* ZnO (P63mc) with Ti on 2.78% of the Zn sites (1.2×10²¹ cm⁻³), periodic array of neutral dopants, at the undoped r2SCAN lattice: r²SCAN (remark: not checked against measurements) mean Δa/a0 (free cell) 0.368 %, fractional change in the c lattice constant if the supercell were relaxed 0.459 %, basal-plane strain upon cell relaxation 0.323 %, dopant lattice expansion coefficient β = (Δa/a)/N 3.13 Å^3, calculated shift in band-gap energy when only the dopants' lattice strain is included -0.018 eV